According to DFT-HSE06, rhombohedral ordered Ba<sub>0.5</sub>Sr<sub>0.5</sub>O [R-3m] has a volume of 18.7 Å³ per atom.
According to DFT-PBE, NiAs-type BiNi has a density of 11.18 g/cm³, an energy above competing phases of 14 meV/atom, a cohesive energy of 3.66 eV/atom and a states at Fermi level of 0.69 per eV per atom.